Within r2SCAN shifted to the HSE06 gap, the potassium titanium oxide K4TiO4 (P-1, triclinic) is found to have a refractive index at long wavelengths of 1.67, an electronic permittivity of 2.80, a refractive index at 589 nm of 1.70, a birefringence at long wavelengths of 0.020, a birefringence at 589 nm of 0.021 and a Abbe number of 36.
the rubidium zinc oxide Rb2ZnO2 (Ibam, orthorhombic) was studied in r2SCAN meta-GGA, where its nearest neighbours (Zn–O) equals 2.01 Å and its nearest neighbours (Rb–O) equals 2.82 Å.